| Formula | Symmetry | Case | Theory | Remark | Result |
|---|---|---|---|---|---|
| HfZrSn | Pnma | neutral Sn vacancy, 24-atom cell | HSE12s | - | electronic density of states near the Fermi level (within about 0.4 eV) 0.751 states/eV per atom |
| CuNiO2 | C2/m | (1 0 0) surface plane, 4.8 Å slab | r2SCAN meta-GGA | doubtful | largest atomic spin magnetic moment 1.533 Bohr magnetons; electronic density of states near the Fermi level (within about 0.2 eV) 0.332 states/eV per atom; spin polarization P close to the Fermi level -33.36 % |
| Rb2NaRhCl6 | P-3m1 | (10-10) surface plane, 12.0 Å slab | PET-OMat-S (machine-learned potential) | - | surface energy γ 0.08 J/m^2 |
| ruthenium monoboride (RuB) | - | film, in (10-10) orientation,, ≈12-Å-thick layer | WC | - | electronic density of states near the Fermi level (within about 0.2 eV) 0.406 states/eV per atom |
| CaCuSn | P-62m | (10-10) surface plane, 19.1 Å slab | r2SCAN meta-GGA | - | electronic density of states near the Fermi level (within about 0.2 eV) 0.467 states/eV per atom |
| UWC2 | Pnma | (001) surface, 11.0 Å film | r2SCAN meta-GGA | - | electronic density of states near the Fermi level (within about 0.2 eV) 1.002 states/eV per atom |
| Ru6ZnSi5 | C2/m | substitutional lead on the silicon site (site 1 of 3), on 1 of 10 sublattice sites | r2SCAN meta-GGA | - | a 7.272 angstrom; lattice constant b 12.51 angstrom; unit-cell parameter c 4.223 angstrom; mean distance between the dopant and its 8 nearest neighbours 2.669 angstrom; ΔV_atom/V_atom 4.157 % |
| L-Mg2NF | - | - | r2SCAN meta-GGA | - | theoretical band gap 2.94 eV |
| Ru2GeSn | P4/mmm | neutral ruthenium vacancy, 32 atoms per supercell | HISS | - | electronic density of states near the Fermi level (within about 0.4 eV) 0.188 states/eV per atom |
| digallium pentatelluride (Ga2Te5) | I4/m | substitutional hafnium on the gallium site, on 1 of 8 sublattice sites | HSE06 hybrid DFT | doubtful: it includes the strain energy of another functional's geometry | substitution energy E_sub 0.36 eV |
| RbPdF6 | R-3m | (11-20) surface plane, 7.7 Å slab | r²SCAN+rVV10 | - | surface energy γ 0.20 J/m^2 |
| Zr2Cu2Ga3 | P2_1/m | neutral gallium vacancy (3-fold site), pure-element reservoirs, 28-atom supercell | HSE06 hybrid DFT | doubtful: it includes the strain energy of another functional's geometry | defect formation enthalpy ΔHf 2.19 eV |
| SrCaBi6 | P4/mmm | substitutional indium on the bismuth site (next to 8 Bi and 4 Sr), on 1 of 24 sublattice sites | HSE06 hybrid DFT | doubtful: it includes the strain energy of another functional's geometry | substitution energy E_sub -0.03 eV |
| Mn4SnSb3 | P-6m2 | neutral manganese vacancy (next to 2 Mn and 6 Sb), 32 atoms per supercell | r2SCAN meta-GGA | - | electronic density of states near the Fermi level (within about 0.4 eV) 0.392 states/eV per atom; spin polarization P close to the Fermi level 16.50 %; M_tot per cell 52.95 Bohr magnetons; largest atomic spin magnetic moment 4.003 Bohr magnetons |
| triiron tetraoxide (Fe3O4) | I4_1/amd | substitutional tin on the iron site (4-fold site), on 1 of 12 sublattice sites | AM05+U | - | electronic density of states near the Fermi level (within about 0.4 eV) 0.149 states/eV per atom; spin polarization P close to the Fermi level -99.36 %; M_tot per cell 50 Bohr magnetons; largest atomic spin magnetic moment 4.332 Bohr magnetons |
| Sb2Se2Te | R-3m | Pd substituting for Sb, 1 in 14 | DFT-LDA | - | theoretical maximum gap around the Fermi energy 0.249 eV; theoretical HOMO-LUMO energy gap ΔEHL 0.000 eV |
| Sc2CdSnO6 | R3 | substitutional titanium on the scandium site (site 2 of 2), on 1 of 8 sublattice sites | r²SCAN+D3(BJ) | - | M_tot per cell 0.926 Bohr magnetons; largest atomic spin magnetic moment 0.689 Bohr magnetons |
| SrPt2CuGa | I-4m2 | - | HISS | - | electronic density of states near the Fermi level (within about 0.2 eV) 0.307 states/eV per atom |
| SrMgZn | - | film, in (001) orientation,, approximately 8 Å thick, indexed in the ordered unit cell, with Ca on the outermost Sr sites | DFT-LDA | - | electronic density of states near the Fermi level (within about 0.2 eV) 0.707 states/eV per atom |
| CaGa2SiN4 | I-42m | neutral native nitrogen interstitial, pure-element reservoirs, 32-atom supercell | DFT (PBEsol) | - | defect formation enthalpy ΔHf 3.49 eV |
| Sc2Pt7RhIn6 | Pm | - | DFT (PBEsol) | - | formation energy from the elements -0.65 eV atom⁻¹ |
| Na2AgTlF6 | R3 | neutral native thallium interstitial, pure-element reservoirs, 30-atom supercell | AM05 | doubtful: it includes the strain energy of another functional's geometry | defect formation enthalpy ΔHf 0.32 eV |
| SnGeSi4 | P-3m1 | neutral Ge interstitial, 36-atom cell, from the pure elements | DFT (PBEsol) | - | defect formation enthalpy ΔHf 2.38 eV |
| SrZnAsF | - | film, in (100) orientation,, around 8 angstroms thick, outermost arsenic swapped out for phosphorus | HSE06 hybrid DFT | - | theoretical smallest direct gap 1.831 eV |